Simulation summary

a perovskite-type SrTiO3/BaZrO3 superlattice with (110) interfaces (1 and 1 cation planes in turn, stress-free) was studied in LDA (remark: not checked against measurements), where its total energy relative to the perovskite end members (0.5 SrTiO3 + 0.5 BaZrO3) equals 158.8 meV per formula unit.